DFT results

crystal, case, method, remark, reaction threshold energy from thermochemistry at 0 K [eV]
gas-phase dissociative electron attachment e⁻ + Hf(NMe2)2(OMe) → Hf(NMe2)2 + OCH3⁻, -, B2GP-PLYP-D3(BJ)//ωB97X-D3(BJ), not checked against measurements, 3.50
the gas-phase dissociative ionization e⁻ + AuMe2(PMe3) → AuMe(PMe3)⁺ + CH3 + 2 e⁻, -, B2GP-PLYP-D3(BJ)//ωB97X-D3(BJ), not checked against measurements, 7.89
gas-phase EI fragmentation pathway HfCl3Br + e⁻ → HfCl2Br + Cl⁺ + 2e⁻, -, B2GP-PLYP-D3(BJ)//ωB97X-D3(BJ), not checked against measurements, 18.14
reaction Ca(OH)2(g) + e⁻ → Ca(OH)⁺(g) + OH(g) + 2e⁻, -, PBE0-D3(BJ)//ωB97X-D3(BJ), not checked against measurements, 9.91
gas-phase dissociative electron attachment e⁻ + Si(vinyl)2 → Si(vinyl) + C2H3⁻, -, B2GP-PLYP-D3(BJ)//ωB97X-D3(BJ), not checked against measurements, 3.06
gas-phase dissociative ionization e⁻ + CH2SiMe3 → CH3Si(CH2)CH3 + CH3⁺ + 2 e⁻, parent molecule: trimethylsilylmethyl radical, ωB97M-V//ωB97X-D3(BJ), not checked against measurements, 12.04
electron-impact ion-pair formation from gas-phase CH3CF2 giving CH3CF⁺ and F⁻, "parent molecule: 1,1-difluoroethyl radical", CCSD(T)//ωB97X-D3(BJ), not checked against measurements, 10.28
gas-phase ion-pair formation e⁻ + Ge(vinyl)4 → Ge(vinyl)3⁺ + C2H3⁻ + e⁻, -, PBE0-D3(BJ)//ωB97X-D3(BJ), not checked against measurements, 9.10